DFT results

Calculations on a film of Si2CN4(100) on Rh(111) with r2SCAN+rVV10 (remark: this method missed its lab check) yield a static permittivity of the film's bulk crystal along the normal of 5.17 and an electronic permittivity of the film's bulk crystal along the normal of 2.85.
Calculations on a film of ScAl3N4(010) on Pt(111) with r2SCAN+rVV10 (remark: this method missed its lab check) yield a static permittivity of the film's bulk crystal along the normal of 9.08 and an electronic permittivity of the film's bulk crystal along the normal of 4.82.
With r2SCAN+rVV10, we obtain for a film of AlF3(11-20) on Ru(10-10) (remark: this method missed its lab check) a static permittivity of the film's bulk crystal along the normal of 4.74 and an electronic permittivity of the film's bulk crystal along the normal of 1.98.
With r2SCAN+rVV10, we obtain for a film of ScAl3N4(010) on 1L WS2 (remark: this method missed its lab check) a static permittivity of the film's bulk crystal along the normal of 9.08 and an electronic permittivity of the film's bulk crystal along the normal of 4.82.
With r2SCAN+rVV10, we obtain for a film of rhombohedral Al2O3(0001) on Pt(111), which rearranged (remark: this method missed its lab check) a static permittivity of the film's bulk crystal along the normal of 11.2 and an electronic permittivity of the film's bulk crystal along the normal of 3.08.
Calculations on a film of cubic HfO2(111) on 1L MoTe2 with r2SCAN+rVV10 (remark: this method missed its lab check) yield a static permittivity of the film's bulk crystal along the normal of 31.9 and an electronic permittivity of the film's bulk crystal along the normal of 4.93.